Calculations on gaseous NBr2 (name: nitrogen dibromide) with G0W0@ωB97X-D3(BJ)//ωB97X-D3(BJ) (remark: not checked against measurements) yield a binding energy of occupied level 1 counted down from the HOMO, degenerate levels counted once of 10.0 eV, a binding energy of occupied level 2 counted down from the HOMO, degenerate levels counted once of 10.6 eV, a binding energy of occupied level 3 counted down from the HOMO, degenerate levels counted once of 10.9 eV, a binding energy of occupied level 4 counted down from the HOMO, degenerate levels counted once of 11.0 eV, a binding energy of occupied level 5 counted down from the HOMO, degenerate levels counted once of 11.7 eV and a binding energy of occupied level 6 counted down from the HOMO, degenerate levels counted once of 13.0 eV.

Calculations on SiF$_3$CH$_3$* → CH$_3$* + SiF$_3$* on Co/Si-terminated CoSi$_2$(110) with rev-vdW-DF2 (remark: not checked against measurements) yield a reaction energy relative to isolated adsorbed species, without coadsorbate interactions of -0.29 eV.

With LAK on r²SCAN geometries, we obtain for an O atom (bonded to 3 In and 1 Zn; 2.88 Å from the defect) at an O vacancy (charge 0; the missing O was bonded to 3 In; nearest metals In at 1.6 Å, In at 2.0 Å, In at 2.4 Å, Zn at 3.1 Å and In at 3.5 Å) in amorphous In-Zn mixed oxide with a molar In-to-Zn ratio of 2:1 (remark: such values missed their lab check; a learned potential made the glass) a nuclear quadrupole coupling constant C_Q of ¹⁷O of -2.26 MHz.

Calculations on the formation of the [As(H$_2$SiO$_4$)(OH)$_2$]⁻ anion by H⁺ release from aqueous [As(H$_3$SiO$_4$)(OH)$_2$] (ligand, in any protonation state: silicate) with PBE0-D3(BJ)/SMD//B3LYP-D4 with no outer waters and a literature proton hydration energy (remark: the same calculation in ωB97M-V/SMD missed its lab check; the method's mean absolute error on like measurements is 4.1 log units) yield a −log K$_a$ at 25 °C of 12.6.

With rev-vdW-DF2, we obtain for Ir(CH$_2$CHCH$_2$)$_3$* → Ir(CH$_2$CHCH$_2$)$_2$* + CH$_2$CHCH$_2$* on Ir(111) with 1.9 CH$_2$CHCH$_2$/nm² preadsorbed (1.61 nm² cell) (remark: this method missed its lab check on clean surfaces' barriers; it binds differently on the clean surface; the clean surface's value is doubtful) a TS energy shift, covered minus clean surface, gas-referenced of 0.76 eV.

Calculations on a surface N atom (bonded to 3 Al, and to B of the adsorbate; 0.1 Å above the adsorbate-free surface's top heavy atom) beside reacted BF3 (split into BF2 (on Al and N) and F (on Al)) on bare AlN(10-10) (coverage 1.08 per nm²) with r²SCAN+rVV10 (remark: other products may be lower) yield a shortest N–Al bond of 1.96 Å, a longest N–Al bond of 1.97 Å and a d(N–B_ads) of 1.40 Å.

With LAK with a full core hole on r²SCAN geometries, we obtain for an O atom (neighbours Ga at 1.85 Å (which has 5 O), Ga at 1.87 Å (4 O), Ga at 2.02 Å (5 O); 1.45 Å from the defect) at an O vacancy (charge +2; the missing O was bonded to 3 Ga; nearest metals Ga at 1.8 Å, Ga at 2.0 Å, Ga at 2.4 Å, Ga at 3.2 Å and Ga at 3.2 Å) in amorphous Ga-Zn mixed oxide with a molar Ga-to-Zn ratio of 5:1 (remark: such values missed their lab check; a learned potential made the glass) a ΔE$_{onset}$ (O K-edge XAS, relative to the same atom without the defect) of -0.14 eV and an O K-edge XANES centroid shift (same atom, with defect minus without) of 0.09 eV.

With DD-PBE0 on HSE06 geometries, we obtain for the Sc-vacancy pair (Sc$_{\mathrm{Ga}}$–V$_{\mathrm{Ga}}$) in wurtzite GaN (charge -2, spin 1/2, about C1 symmetry, nucleus: Ga with 4 N at 1.95 Å, 3.49 Å from the atom with the most spin) (remark: the isotropic part lacks core polarization) a gallium-69 contact hyperfine constant of -7.60 MHz and a Ga-69 dipolar hyperfine constant A$_{dip}$ (A∥ = A$_{iso}$ + 2A_dip) of 0.46 MHz.

With PBEsol ΔSCF on r²SCAN+rVV10 geometries, we obtain for a Cl atom (in BCl2; bonded to B; one of 2 alike) of reacted BCl3 (split into BCl2 (on O) and CH3Cl (with CH3 from the slab, with no bond to the surface)) on α-cristobalite SiO$_2$(101) slab carrying 4.9 OCH$_3$ per nm² of surface (coverage 0.61 per nm²) (remark: its lab check passed, but had no case like this; other products may be lower) a Cl 2p3/2 core-level binding energy (CLBE, from the surface's pre-adsorption vacuum level, aligned to one measured peak) of 204.77 eV.

Calculations on La on Hf's site next to Sn on Hf's site in monoclinic HfO2 in P21/c (charge 0, spin 1/2, about C1 symmetry, nucleus: Hf with 7 O at 2.02 to 2.30 Å, 2.16 Å from the atom with the most spin) with DD-PBE0 on HSE06 geometries yield a site spin magnetisation (Voronoi-cell integration) of -0.002 electrons.

With DFT (r2SCAN), we obtain for an O atom (bonded to 3 In and 1 Zn; 3.59 Å from the defect) at an O vacancy holding one H (charge -1; as H on metal; the missing O was bonded to 1 In and 2 Zn; nearest metals Zn at 1.7 Å, Zn at 1.9 Å, In at 2.1 Å, Zn at 3.3 Å and Zn at 3.5 Å) in amorphous In-Zn mixed oxide with a molar In-to-Zn ratio of 1:1 (remark: such values missed their lab check; a learned potential made the glass; it may ionize in a larger cell; metals trap two of the electrons, and in HSE06 such forms are almost never as stable as charge +1) a nuclear quadrupole coupling constant C_Q of ¹⁷O of -3.34 MHz and a quadrupole asymmetry parameter η of 0.53.

With r²SCAN with HSE06 band edges, we obtain for Pd on the Al site in Al$_7$InN$_8$ in No. 8 (an ordered alloy, on the 2a site with 4 N neighbours at a mean 1.91 Å) a lowest stable charge state q of -3 e.